SnSe2 in Pa-3 was studied in HSE06 (remark: doubtful), where its calculated smallest direct gap equals 0.594 eV. Experimentally, SnSe2 (CdI2 type, P-3m1) has a smallest direct gap of 1.62 eV (single crystal, 300 K, forbidden direct transitions, optical absorption edge). K2NiF4-type Rb2ZnF4 in I4/mmm was studied in QSGW, where its calculated smallest direct gap equals 11.34 eV. Mg7ZnO8 in Pmmm was studied in HSE06, where its calculated smallest direct gap equals 5.956 eV. Within r2SCAN+D3(BJ)+SOC, Cu2ScAlSe4 in I-42m is found to have a calculated smallest direct gap of 1.495 eV. Cu2AlBSe4 in I-4 (+1.5% strain applied along the [001] axis) was studied in GW (G0W0@r2SCAN), where its calculated smallest direct gap equals 2.241 eV. Cd2Zn2SeS3 in C2 was studied in HISS, where its calculated smallest direct gap equals 2.865 eV and its reciprocal of the direction-averaged inverse hole effective mass equals 0.375 mₑ. Zn2TiO4 in P-3m1 was studied in CAM-B3LYP, where its calculated smallest direct gap equals 7.916 eV. Measurements on Zn2TiO4 (cubic inverse spinel, Fd-3m) find an optical gap of 3.44 eV (direct Tauc plot, phase assigned within multiphase powder, diffuse reflectance Tauc plot). Within HSE06, Rb2PbGeBr6 in R-3 (pressure: 3 GPa) is found to have a calculated smallest direct gap of 1.747 eV. anatase TiO2 in I41/amd (+1.5% shear strain between [001] and [100]) was studied in HSE06, where its calculated smallest direct gap equals 3.971 eV. Experiment gives unstrained TiO2 (anatase, I41/amd) a smallest direct gap of 3.5 eV. Ba2GeSe4 in Ama2 (-2.4% biaxial strain in the (001) plane) was studied in HISS, where its calculated smallest direct gap equals 3.120 eV. Be2Zn3CdSe2Te4 in C2 (-1% strain applied along the [100] axis) was studied in optB88-vdW+U, where its calculated smallest direct gap equals 1.281 eV. CaGa2SiN4 in I-42m (pressure: 6 GPa) was studied in HSE03, where its calculated smallest direct gap equals 3.356 eV.